4H-SiC in P63mc, vanadium on the Si site complexed with Mg on the Si site, 4H polytype, charge +1, spin 1, on the hexagonal site of Si and the quasi-cubic site of Si, about Cs symmetry, nucleus: C with 4 Si at 1.88 to 1.90 Å, 2.9 Å from the atom with the most spin, mean of 2 alike by r²SCAN on HSE06 geometries (remark: in a test radical the isotropic part was over 25% off the all-electron value) => isotropic ¹³C hyperfine coupling constant 6.67 MHz, dipolar part of the ¹³C hyperfine interaction, (A∥ − A_iso)/2 3.27 MHz
cubic diamond (C), nearest-neighbor O(C)–Al(C) pair, charge -2, spin 1/2, about C1 symmetry, nucleus: C with 4 C at 1.53 to 1.55 Å, 2.33 Å from the atom with the most spin by DD-PBE0 on HSE06 geometries => isotropic ¹³C hyperfine coupling constant 22.5 MHz, dipolar part of the ¹³C hyperfine interaction, (A∥ − A_iso)/2 1.94 MHz, spin density integrated over the atom's Voronoi cell 0.018 electrons